We ran rev-vdW-DF2 on atomic I adsorbed on Rh(111) precovered with 2.5 Me-amd per nm² (1.57 nm² cell, Me-amd: N,N'-dimethylacetamidinate) and found that its closest I(ads)–Rh(surf) contact is 2.70 Å.